The reaction Mo(MeCp)(CO)2(NO) → Mo(MeCp)(CO)(NO)* + CO (Mo(MeCp)(CO)2(NO) = dicarbonyl(methylcyclopentadienyl)(nitrosyl)molybdenum) at a full inhibitor layer of acetic acid (bound by AcOH + OH* → C2H3O2* + H2O; 3.4 per nm²), less one molecule per cell, on amorphous SiO2 with 4.1 OH per nm² (1.45 nm² cell) was studied in optB88-vdW//r2SCAN+rVV10 (remark: not checked against measurements; one patch of a glass that a learned potential made; the slab has a lower form), where its final-state energy with products adsorbed, relative to reactants at infinite separation equals 0.73 eV and its ΔEr for non-interacting reactants going to non-interacting products equals 0.89 eV.

Within rev-vdW-DF2//r2SCAN+rVV10, the reaction C4H10O3P* + H2 → BuPO3H2 + H* at a full inhibitor layer of butylphosphonic acid (bound by BuPO3H2 → PC4H10O3* + ½ H2; 5.9 per nm²) on bare Mo(110) (1.54 nm² cell) (remark: r2SCAN+rVV10 missed its lab check on layers' densities and losses; other bonds change too) is found to have a final-state energy with products adsorbed, relative to reactants at infinite separation of 1.11 eV, a ΔEr for non-interacting reactants going to non-interacting products of 0.74 eV and a reaction energy for desorption of the gaseous product of -0.37 eV.